Simulation summary

We ran DFT-r2SCAN on a Ga atom (bonded to 5 O; 3.81 Å from the defect) at an O vacancy holding one H (charge +1; as H on metal; the missing O was bonded to 1 In, 1 Ga and 2 Zn; nearest metals Ga at 1.9 Å, Zn at 2.1 Å, Zn at 2.5 Å, In at 2.6 Å and Ga at 3.5 Å) in InGaZnO4 quenched into the amorphous state at 3 K ps⁻¹ (remark: such values missed their lab check; a learned potential made the glass) and found that its ⁷¹Ga quadrupolar coupling constant C_Q is -16.3 MHz and its EFG asymmetry parameter η is 0.51.